With PBE+D3, we obtain for chalcopyrite MgSiAs2 (110) (space group I-42d, No. 122) (12.6 Å slab) a CBM depth below vacuum of 4.3 eV.
With vdW-DF-cx, we obtain for the (100) surface of TiZrO4 (space group P-421m) (7.2 Å film) a CBM depth below vacuum of 4.8 eV.
With HSE06@PBE, we obtain for a sheet of gamma-GaSe (space group R3m) (3 layers) a CBM depth below vacuum of 3.6 eV. Measurements on GaSe (phase not stated) find an electron affinity of 3.35 eV.
With PBEsol, we obtain for the (11-20) surface of Ga4AlN3P2 (space group R3m) (6.8 Å film) a CBM depth below vacuum of 4.0 eV.
Calculations on trigonal ordered Cd0.5Hg0.5Se (11-20) (space group P3m1, No. 156) (4.3 Å slab) with PBEsol yield a CBM depth below vacuum of 3.9 eV.
With r2SCAN, we obtain for tetragonal KCdSb (100) (space group P4/nmm, No. 129) (9.6 Å slab) a CBM depth below vacuum of 2.5 eV.
With r²SCAN+D3(BJ)-ATM, we obtain for a (10-11) film of NaNbO3 (~9 Å thick, outermost O replaced by S) a CBM depth below vacuum of 3.5 eV.
With PBEsol, we obtain for rhombohedral Pb4SnSe5 (010) (space group R-3m, No. 166) (8.6 Å slab) a CBM depth below vacuum of 3.8 eV.
With PBE0@PBE, we obtain for tetragonal GaAlWO6 (100) (space group P-42_1m, No. 113) (9.2 Å slab) a CBM depth below vacuum of 5.2 eV.
With PBEsol, we obtain for a sheet of CrCl3 a CBM depth below vacuum of 4.7 eV.
With r2SCAN, we obtain for tetragonal Li4NH (001) (space group I4_1/a, No. 88) (9.8 Å slab) a CBM depth below vacuum of 1.2 eV.
With HSE06, we obtain for a sheet of monoclinic Bi3SbSe3Te3 (space group Pm, No. 6) (2-layer) a CBM depth below vacuum of 4.7 eV.
Calculations on rhombohedral SnGe4SeTe4 (11-20) (space group R3m, No. 160) (4.2 Å slab) with PBEsol yield a CBM depth below vacuum of 4.0 eV.
With HSE06+D3(BJ), we obtain for rhombohedral CdHgSeTe (11-20) (space group R3m, No. 160) (6.7 Å slab) a CBM depth below vacuum of 4.0 eV.
With PBEsol, we obtain for the (001) surface of Li2HOI (space group Pnma) (9.7 Å film) a CBM depth below vacuum of 2.0 eV.
Calculations on the (11-20) surface of rhombohedral Al4C3 (space group R-3m) (8.4 Å film) with r2SCAN yield a CBM depth below vacuum of 3.7 eV.
With PBE, we obtain for PdF2-type MgF2 (001) (7.5 Å slab) a CBM depth below vacuum of 2.7 eV.
Calculations on wurtzite CdS (10-10) (space group P6_3mc, No. 186) (3.6 Å slab) with PBE+D3(BJ) yield a CBM depth below vacuum of 3.7 eV. When CdS (P63mc) is measured, the electron affinity is 4.5 eV (approximate value).
With PBE, we obtain for the (100) surface of BaZnAsF (space group P4/nmm) (4.2 Å film) a CBM depth below vacuum of 3.0 eV.
With PBEsol, we obtain for B1 ZnO (001) (6.4 Å slab) a CBM depth below vacuum of 4.4 eV. In experiments on ZnO (wurtzite, P63mc), the electron affinity is 4.35 eV.
Calculations on a sheet of orthorhombic ordered W0.5Mo0.5Te2 (space group Pmmn, No. 59) (2-layer) with LDA yield a CBM depth below vacuum of 4.0 eV.
Calculations on a (001) film of AgCl (~11 Å thick, outermost Ag replaced by Na) with HSE06@PBE yield a CBM depth below vacuum of 2.7 eV.
With PBEsol, we obtain for rhombohedral GaInO3 (0001) (space group R-3, No. 148) (18.8 Å slab) a CBM depth below vacuum of 4.5 eV.
With LDA, we obtain for orthorhombic ordered GaP0.4As0.6 (100) (space group Imm2, No. 44) (7.9 Å slab) (remark: doubtful: the k-points may have missed a band edge, or a crossing of bands) a CBM depth below vacuum of 4.1 eV.